r2SCAN+rVV10//rev-vdW-DF2 predicts that SiBr<sub>2</sub>Cl<sub>2</sub>(ads) → SiBrCl<sub>2</sub>(ads) + Br(ads) on hexagonal MoSi<sub>2</sub>(10-11) (Si termination) (remark: the same calculation in rev-vdW-DF2 missed its lab check; the surface itself rearranges) has an E<sub>TS</sub> − E<sub>IS</sub>, with the adsorbed reactant as initial state of 0.74 eV and a TS energy vs. gas-phase reactant of 0.23 eV. optB88-vdW//rev-vdW-DF2 predicts that the reaction Al(CH3CH(CH2)CH3)3Cl* → Al(CH3CH(CH2)CH3)2Cl* + CH3CH(CH2)CH3* on Al-terminated θ-CuAl2(001) (remark: the same calculation in rev-vdW-DF2 missed its lab check; only an estimate, as no saddle converged) has an E<sub>TS</sub> − E<sub>IS</sub>, with the adsorbed reactant as initial state of 0.35 eV. RPBE//rev-vdW-DF2 gives the surface reaction SiBr<sub>3</sub>N(CH<sub>3</sub>)<sub>2</sub>* → N(CH<sub>3</sub>)<sub>2</sub>* + SiBr<sub>3</sub>* on the Si termination of TiSi(210) indexed with b < c < a (remark: the reactant is unbound in this method, so this means little) an E<sub>TS</sub> − E<sub>IS</sub>, with the adsorbed reactant as initial state of 1.53 eV. RPBE//rev-vdW-DF2 gives CHNH* dissociation into CNH* and H* on the Si-terminated C49-TiSi<sub>2</sub>(021) surface (a < c < b) an E<sub>TS</sub> − E<sub>IS</sub>, with the adsorbed reactant as initial state of 0.88 eV. optB88-vdW//rev-vdW-DF2 predicts that the reaction CHCHCHC* → CHCHC* + CH* on Rh(111) (remark: the same calculation in rev-vdW-DF2 missed its lab check) has an E<sub>TS</sub> − E<sub>IS</sub>, with the adsorbed reactant as initial state of 0.94 eV. rev-vdW-DF2 predicts that the reaction Al(CH3)2* → Al(CH3)* + CH3* on Al/Ni-terminated NiAl(110) (remark: this method missed its lab check) has an E<sub>TS</sub> − E<sub>IS</sub>, with the adsorbed reactant as initial state of 0.42 eV. RPBE//rev-vdW-DF2 gives CH<sub>3</sub>CCHC* → CH<sub>3</sub>C* + CHC* on Ni/Si-terminated NiSi(111) an E<sub>TS</sub> − E<sub>IS</sub>, with the adsorbed reactant as initial state of 2.15 eV. optB88-vdW//rev-vdW-DF2 gives BHBr<sub>2</sub>* → BHBr* + Br* on Mo(321) (remark: the same calculation in rev-vdW-DF2 missed its lab check) an E<sub>TS</sub> − E<sub>IS</sub>, with the adsorbed reactant as initial state of 0.01 eV and a TS energy vs. gas-phase reactant of -2.76 eV. r2SCAN+rVV10//rev-vdW-DF2 predicts that the reaction Ir(EtCp)(cod)* → Ir(cyclo[C(CHCH3)CHCHCHCH])(cod)* + H* on Ir(111) precovered with 7.4 O per nm² (1.61 nm² cell, cod: 1,5-cyclooctadiene) (remark: the same calculation in rev-vdW-DF2 missed its lab check on clean surfaces' barriers; includes a transfer of charge that depends on the cell, and is probably overstated) has an E<sub>TS</sub> − E<sub>IS</sub>, with the adsorbed reactant as initial state of 1.29 eV. r2SCAN+rVV10//rev-vdW-DF2 gives Ti(HF)NF<sub>2</sub>* → TiNF<sub>2</sub>* + HF* on N/Ti-terminated TiN(100) (remark: the same calculation in rev-vdW-DF2 missed its lab check; a bond is so stretched that an adsorbate may be little more than its pieces; freeing the products takes more than this barrier; a reactant or product has no intact minimum) an E<sub>TS</sub> − E<sub>IS</sub>, with the adsorbed reactant as initial state of 0.26 eV. RPBE//rev-vdW-DF2 predicts that CH<sub>2</sub>* → CH* + H* on Ru(10-15) has an E<sub>TS</sub> − E<sub>IS</sub>, with the adsorbed reactant as initial state of 0.30 eV. RPBE//rev-vdW-DF2 predicts that the reaction Ru(C6H6)(chd)* → Ru(C6H6)* + chd* on Ru/Si-terminated CsCl-type RuSi(110) (chd: 1,3-cyclohexadiene) (remark: only an estimate, as no saddle converged; the reactant is unbound in this method, so this means little) has an E<sub>TS</sub> − E<sub>IS</sub>, with the adsorbed reactant as initial state of 3.18 eV. r2SCAN+rVV10//rev-vdW-DF2 gives CH<sub>3</sub>CC(ads) → CH<sub>2</sub>CC(ads) + H(ads) on RhAl(110) with mixed Al/Rh termination (remark: the same calculation in rev-vdW-DF2 missed its lab check) an E<sub>TS</sub> − E<sub>IS</sub>, with the adsorbed reactant as initial state of 1.27 eV. rev-vdW-DF2 gives the reaction MoH2(Cp)* → MoH(Cp)* + H* on Si-terminated Mo3Si(110) (remark: this method missed its lab check) an E<sub>TS</sub> − E<sub>IS</sub>, with the adsorbed reactant as initial state of 0.14 eV. r2SCAN+rVV10//rev-vdW-DF2 predicts that CH<sub>3</sub>NCH* → CH<sub>3</sub>NC* + H* on the Mo/N-terminated β-Mo<sub>2</sub>N(001) surface (remark: the same calculation in rev-vdW-DF2 missed its lab check) has an E<sub>TS</sub> − E<sub>IS</sub>, with the adsorbed reactant as initial state of 0.52 eV. RPBE//rev-vdW-DF2 predicts that CH<sub>3</sub>NHCCH<sub>2</sub>(ads) → CH<sub>2</sub>CNHCH<sub>2</sub>(ads) + H(ads) on CoSi(100) with mixed Co/Si termination has an E<sub>TS</sub> − E<sub>IS</sub>, with the adsorbed reactant as initial state of 1.09 eV. RPBE//rev-vdW-DF2 predicts that the reaction Ta(NH2)F5* → Ta(NH)F5* + H* on N-terminated ε-TaN(10-11) (remark: a bond is so stretched that an adsorbate may be little more than its pieces; the barrier may be far too high, as the path may not begin at the reactant's lowest pose; further bonds break past the saddle) has an E<sub>TS</sub> − E<sub>IS</sub>, with the adsorbed reactant as initial state of 1.40 eV. r2SCAN+rVV10//rev-vdW-DF2 predicts that the fragmentation of adsorbed Al(CH<sub>3</sub>)<sub>3</sub>Br into Al(CH<sub>3</sub>)<sub>2</sub>Br and CH<sub>3</sub> adspecies on Al-terminated Al<sub>3</sub>Ti(110) (remark: the same calculation in rev-vdW-DF2 missed its lab check; only an estimate, as no saddle converged; further bonds break past the saddle) has an E<sub>TS</sub> − E<sub>IS</sub>, with the adsorbed reactant as initial state of 0.38 eV. rev-vdW-DF2 predicts that the step Al(CH<sub>3</sub>CH(CH<sub>2</sub>)CH<sub>3</sub>)* → Al* + CH<sub>3</sub>CH(CH<sub>2</sub>)CH<sub>3</sub>* on the (111) face of Al<sub>3</sub>Sc, Al/Sc-terminated (remark: this method missed its lab check) has an E<sub>TS</sub> − E<sub>IS</sub>, with the adsorbed reactant as initial state of 1.19 eV. rev-vdW-DF2 predicts that the fragmentation of adsorbed SiI<sub>2</sub>CH<sub>2</sub>CHCH<sub>2</sub> into CH<sub>2</sub>CHCH<sub>2</sub> and SiI<sub>2</sub> adspecies on Si-terminated NiSi<sub>2</sub>(111) (remark: this method missed its lab check; a reactant or product has no intact minimum; further bonds break past the saddle) has an E<sub>TS</sub> − E<sub>IS</sub>, with the adsorbed reactant as initial state of 0.97 eV. rev-vdW-DF2 gives the elementary step CF<sub>3</sub>C(O)<sub>2</sub>CHC(O)O* + * → CF<sub>3</sub>C(O)O* + CHC(O)O* on Cu(111) (remark: this method missed its lab check) an E<sub>TS</sub> − E<sub>IS</sub>, with the adsorbed reactant as initial state of 0.68 eV. rev-vdW-DF2 gives the reaction SiH2I2* → SiH2I* + I* on Si-terminated PtSi(011) (axes b < a < c) precovered with 3.8 CH2CHCH2 per nm² (surface cell area 1.58 nm²) (remark: this method missed its lab check on clean surfaces' barriers; the barrier may be too high, as the path starts above the reactants' lowest state) an E<sub>TS</sub> − E<sub>IS</sub>, with the adsorbed reactant as initial state of 0.96 eV, a reverse E<sub>a</sub> relative to isolated adsorbed products of 1.74 eV and a TS energy vs. gas-phase reactant of 0.43 eV. r2SCAN+rVV10//rev-vdW-DF2 predicts that the reaction CH3* → CH2* + H* on Al-terminated RuAl(100) precovered with 7.4 CH3 per nm² (1.07 nm² cell) (remark: the same calculation in rev-vdW-DF2 missed its lab check on clean surfaces' barriers; the layer rearranges into a higher form than its reference, and a lower one may exist) has an E<sub>TS</sub> − E<sub>IS</sub>, with the adsorbed reactant as initial state of 1.56 eV. optB88-vdW//rev-vdW-DF2 predicts that the reaction CH3N(CH)CH3* → CH3N(C)CH3* + H* on Al/Co-terminated CoAl(110) (remark: the same calculation in rev-vdW-DF2 missed its lab check; the saddle is mainly another motion than the bond's breaking) has an E<sub>TS</sub> − E<sub>IS</sub>, with the adsorbed reactant as initial state of 0.20 eV. optB88-vdW//rev-vdW-DF2 gives the fragmentation of adsorbed SiHN(CH<sub>3</sub>)<sub>2</sub> into N(CH<sub>3</sub>)<sub>2</sub> and SiH adspecies on Si-terminated TaSi<sub>2</sub>(10-12) (remark: the same calculation in rev-vdW-DF2 missed its lab check) an E<sub>TS</sub> − E<sub>IS</sub>, with the adsorbed reactant as initial state of 0.27 eV. rev-vdW-DF2 predicts that cleavage of hydrogen from surface-bound CHNH<sub>2</sub>, with CNH<sub>2</sub> and H both staying adsorbed, on Al<sub>3</sub>Ta(110) terminated by aluminum (remark: this method missed its lab check) has an E<sub>TS</sub> − E<sub>IS</sub>, with the adsorbed reactant as initial state of 0.91 eV.